{"compound": "monoclinic F1 Na2 S2 V1", "space_group": "C2/m", "system": "+1.12% shear strain between [010] and [100]", "method": "DFT (r2SCAN)", "maximum local spin moment [Bohr magnetons]": 1.664}
{"compound": "monoclinic manganese monoxide", "space_group": "Cm", "system": "at 8 GPa", "experiment": "MnO (Fm-3m) at ambient pressure: ordered moment 5 μB (for Mn, neutron diffraction)", "method": "PBEsol+SOC", "maximum local spin moment [Bohr magnetons]": 4.041, "maximum absolute local orbital moment [Bohr magnetons]": 0.001}